Mn2FePdNi2 (No. 99), (110)-oriented surface, 3.9 Å film by DFT-HSE06 -> total magnetic moment per atom 2.33 μB/atom
Sc3MnC3 (Cmcm), (001) surface, 4.7 Å film by DFT-PBEsol -> average DOS within approximately ±0.2 eV of the Fermi level 0.736 states/eV per atom